First-principles data

Methoxo(methyl)bis(methylcyclopentadienyl)hafnium adsorbed on a full inhibitor layer of trimethoxy(propyl)silane (bound by Si(nPr)(OMe)3 + H* → SiC5H13O2* + CH4O; 2.8 per nm²) on amorphous SiO2 with 4.1 OH/nm² (cell footprint 1.45 nm², gas pressure set to 10 Pa) was studied in transition-state theory on HSE06-D3(BJ)//r²SCAN+rVV10 (remark: not checked against measurements; one patch of a glass that a learned potential made; the slab has a lower form; with estimated vibrations), where its lg θeq for molecular adsorption at 250 °C, with no reactions considered equals -8.6.